DFT results

formula, symmetry, case, theory, remark, result
Ruddlesden-Popper strontium orthostannate, "I4/mmm, no. 139", at 6 GPa, DFT (r2SCAN), -, harmonic mean of the directional hole effective masses 1.349 m_0
CuAg3Hg2Si2S8, P1, at 1.5 GPa, evGW0@r2SCAN, -, theoretical bandgap 1.42 eV
TlInSe, "C2/m, no. 12", "+1.5% biaxial strain in the (001) plane, other dimensions held", DFT-PBEsol, -, average DOS within approximately ±0.2 eV of the Fermi level 0.233 states/eV per atom; strain energy per atom 1.613 meV atom⁻¹; half-trace of the in-plane stress tensor (compression negative) 0.845 GPa
Na2ScTiO4, P2/m, -, optB88-vdW, -, average DOS within approximately ±0.2 eV of the Fermi level 0.378 states/eV per atom; electron spin polarization in an energy window around E_F 84.09 %; largest local magnetic moment (spin contribution) 0.740 μB
Ti₂Fe₂Ir₂SnAl, "P-4m2, no. 115", -3% uniaxial strain along [110], PBEsol+DMFT, -, highest long-lived on-site d-electron moment in the paramagnetic (PM) phase 0.649 μB; largest instantaneous d-shell moment m_inst 1.775 μB; QP mass enhancement 2.042
Sr₂Bi₂O₇, "C2/m, no. 12", on the lattice of Ba2Bi2O7, DFT (r2SCAN), doubtful, harmonic mean of the directional hole effective masses 2.848 m_0
C10H4O2Se4, P-1, -, r2SCAN+D3(BJ), doubtful: the cell isn't fully relaxed, V/N 13.9 A^3/atom
AlIn₂Sb₃, "Imm2, no. 44", "+2% uniaxial strain along [100], other dimensions held", DFT-PBEsol, -, theoretical bandgap 0.00 eV